Simulation summary

trigonal AgAu2CuIn2 (No. 156) | sX-LDA | D(E) averaged from about 0.2 eV below to about 0.2 eV above E_F 0.203 states/eV per atom